DFT results

- hexagonal La2O3 (P-3m1), Ge on La's site next to Si on La's site, in its lowest form at each charge: DD-r2SCAN (remark: not checked against measurements) minimum principal component of the elastic dipole tensor for q = 0 (positive = expansive) -21.5 eV, intermediate eigenvalue of the elastic dipole tensor in charge state 0 (positive for lattice expansion) -15.8 eV, elastic dipole tensor, max. principal value (q = 0, > 0 for expansion) 1.4 eV